Calculated properties

Calculations on cesium bismuth oxide (Cs₂Bi₂O₅) in P1, No. 1 (-1.5% uniaxial strain along [100]) with DFT (PBEsol) yield an energy relative to the unstrained cell of 1.004 meV/atom and a uniaxial stress, positive in tension of -0.871 GPa.

Calculations on GeSi₅ in I4̄m2, No. 119 (-1% uniaxial strain along [110]) with GFN1-xTB (tight binding) yield an energy relative to the unstrained cell of 0.600 meV/atom and a uniaxial stress, positive in tension of -0.853 GPa.

With MACE-MPA-0+D3(BJ) (machine-learned potential), we obtain for 2-manganese tetraphosphide in P1̄, No. 2 (+2% biaxial strain in the (010) plane) an energy relative to the unstrained cell of 13.29 meV/atom and a mean in-plane stress, positive in tension of 7.431 GPa.

With DFT (r2SCAN), we obtain for ordered Sc₀.₂₅Ga₀.₅Al₀.₂₅N in P4̄m2, No. 115 (-3% biaxial strain in the (110) plane) an energy relative to the unstrained cell of 16.42 meV/atom and a mean in-plane stress, positive in tension of -7.525 GPa.

Calculations on Ta2O5 in Pmmn (+1.6% biaxial strain in the (100) plane) with r2SCAN+rVV10 yield an energy relative to the unstrained cell of 8.054 meV/atom and a mean in-plane stress, positive in tension of 5.627 GPa.

With AM05, we obtain for chalcopyrite-type ZGP (-0.5% biaxial strain in the (001) plane) an energy relative to the unstrained cell of 0.463 meV/atom and a mean in-plane stress, positive in tension of -0.673 GPa.

Calculations on ordered Cd₀.₅Hg₀.₂₅Zn₀.₂₅Se in Cm, No. 8 (+1.6% biaxial strain in the (001) plane, other dimensions held) with DFT (r2SCAN) yield an energy relative to the unstrained cell of 5.023 meV/atom and a mean in-plane stress, positive in tension of 1.777 GPa.

Calculations on ordered Sn₀.₅Si₀.₅O₂ in I4̄, No. 82 (-1.2% uniaxial strain along [100]) with DFT (LDA) yield an energy relative to the unstrained cell of 0.173 meV/atom and a uniaxial stress, positive in tension of -0.283 GPa.

With vdW-DF3-opt2, we obtain for orthorhombic cesium lead tribromide (+0.8% uniaxial strain along [001]) an energy relative to the unstrained cell of 0.149 meV/atom and a uniaxial stress, positive in tension of 0.166 GPa.

With hybrid DFT (HSE06), we obtain for La₂Ag₄ZnIn₃ intermetallic in Amm2, No. 38 (+2.25% shear strain between [100] and [010]) an energy relative to the unstrained cell of 1.472 meV/atom and a shear stress of 0.823 GPa.

With r2SCAN+D3(BJ), we obtain for Ga3TeSe2 in Cm (+1% biaxial strain in the (001) plane, other dimensions held) an energy relative to the unstrained cell of 1.140 meV/atom and a mean in-plane stress, positive in tension of 0.665 GPa.

With DFT (r2SCAN), we obtain for vanadium iron fluoride (VFeF₆) in R3̄, No. 148 (-1% biaxial strain in the (0001) plane) (remark: doubtful: the reference from which the result counts may be unsound) an energy relative to the unstrained cell of -27.65 meV/atom.

Calculations on Bi2O2Se in I4/mmm (+2.4% shear strain between [100] and [001]) with DFT (PBEsol) yield an energy relative to the unstrained cell of 0.648 meV/atom and a shear stress of 0.475 GPa.

Calculations on K₂BeGeTe₄ in I4̄, No. 82 (+2% biaxial strain in the (001) plane) with rSCAN yield an energy relative to the unstrained cell of 3.667 meV/atom and a mean in-plane stress, positive in tension of 0.883 GPa.

With DFT (PBEsol), we obtain for AlBP2 in Pmn21 (+0.8% uniaxial strain along [001]) an energy relative to the unstrained cell of 0.627 meV/atom and a uniaxial stress, positive in tension of 1.643 GPa.

Calculations on stannite-type CCdTS (+3.6% uniaxial strain along [100], other dimensions held) with DFT (r2SCAN) yield an energy relative to the unstrained cell of 7.705 meV/atom and a uniaxial stress, positive in tension of 3.180 GPa.